Simulation summary

Task: estimate the vdW-DF2 result for Ca2ScPt7P3 (I-4m2).
Answer: density of states within about 0.4 eV of the Fermi level 0.326 states/eV per atom

Task: estimate the HSE06 result for a neutral barium vacancy (3-fold site) in Ba2Mg2Sb2O (P63/mmc) (relative to the pure elements, supercell of 42 atoms) (remark: doubtful: it includes the strain energy of another functional's geometry).
Answer: defect formation energy 4.94 eV

Task: estimate the N12 result for Zr6AlN(11-20) surface (R-3) (thickness t = 4.2 Å).
Answer: density of states within about 0.2 eV of the Fermi level 1.338 states/eV per atom

Q: What does PET-OMat-S (machine-learned potential) give for a hafnium dopant on a titanium site in Ti3Ni (Pm-3n) (substituted fraction x = 1/24)?
A: The substitution energy is 0.28 eV.

Q: What does rVV10 give for a neutral selenium vacancy (4-fold site) in InGaSe3 (C2/m) (30-atom supercell)?
A: The theoretical widest gap near the Fermi level is 0.416 eV and the theoretical gap between filled and empty levels is 0.416 eV.

Task: estimate the LDA result for MnFeAl2(100) surface (I-4m2) (thickness t = 3.6 Å).
Answer: work function 3.82 eV

Q: What does HSE06 give for a neutral Zr vacancy (next to 3 C and 3 N) in Hf3Zr2C2N3 (Cm) (30-atom cell)?
A: The density of states within about 0.4 eV of the Fermi level is 0.176 states/eV per atom.

Q: What does LDA give for the (100) surface of Zn2InAl2 (I4/mmm) (9.9 Å film) (remark: doubtful)?
A: The density of states within about 0.2 eV of the Fermi level is 0.424 states/eV per atom.

Task: estimate the LDA result for Ta2Ni5(010) surface (Ibam) (thickness t = 10.9 Å).
Answer: work function 4.71 eV

Q: What does HSE06 give for ScHf5N5 (P-1)?
A: The density of states within about 0.4 eV of the Fermi level is 0.263 states/eV per atom.

Task: estimate the r2SCAN result for a neutral tungsten vacancy (14-fold site) in Nb3W2Mo (P4mm) (relative to the pure elements, supercell of 24 atoms).
Answer: defect formation energy 3.94 eV

Q: What does r2SCAN give for an arsenic dopant on a selenium site (next to 3 Cd and 1 Mg) in MgCd5S2Se4 (R3) (substituted fraction x = 1/8)?
A: The net spin moment of the cell is 1 μB and the largest spin moment on one atom is 0.389 μB.

Task: estimate the r²SCAN+D3(BJ)-ATM result for a neutral sulfur-on-mercury antisite in HgZn2S2Te (P3m1) (24-atom supercell) (remark: doubtful: the moment doesn't fit the electron count, so bands are partly filled on this k-mesh).
Answer: net spin moment of the cell 0.699 μB and largest spin moment on one atom 0.209 μB

Task: estimate the r2SCAN result for a neutral Ca vacancy (11-fold site) in Ca6NiAs2 (P-62m) (27-atom cell) (remark: doubtful).
Answer: density of states within about 0.4 eV of the Fermi level 0.315 states/eV per atom, spin polarisation near the Fermi level -2.32 % and net spin moment of the cell 1.99 μB

Task: estimate the HSE06 result for Pd2Cu2Sn(001) surface (C2/m) (thickness t = 13.6 Å).
Answer: density of states within about 0.2 eV of the Fermi level 0.279 states/eV per atom

Task: estimate the PBEsol result for AgPdZnSi2 (C2).
Answer: bulk modulus 113 GPa

Task: estimate the HSE06 result for BeHgZnTe3(010) surface (Imm2) (thickness t = 4.3 Å).
Answer: theoretical band gap 2.32 eV

Task: estimate the PBEsol result for MnPd3Al4(110) surface (P4/mmm) (thickness t = 4.2 Å).
Answer: net moment 0.43 μB/atom

Task: estimate the r2SCAN result for a (11-20) film of BaTiF6 (about 7 Å thick, with Cl for the outermost F).
Answer: ionization energy 8.38 eV

Q: What does TM give for Ba2C2Br (C2/c)?
A: The energy of formation is -0.86 eV/atom.

Task: estimate the HSE12s result for Mg5Se4Te(100) surface (I-4m2) (thickness t = 8.6 Å).
Answer: theoretical band gap 2.92 eV

Q: What does EAM (force field) give for AuAg5(110) surface (P4/mmm) (thickness t = 8.1 Å)?
A: The surface energy is 0.99 J/m2.

Task: estimate the PBEsol result for Hf substituting for La (13-fold site) in La3Zn2 (I4/mmm) (1 in 15).
Answer: lattice constant a 3.701 Å, lattice constant c 18.94 Å, mean distance from the doped site to its 13 nearest neighbours 3.368 Å and change in volume per atom -2.724 %

Task: estimate the HSE06 result for Nb3Mo (Fm-3m).
Answer: density of states within about 0.4 eV of the Fermi level 0.930 states/eV per atom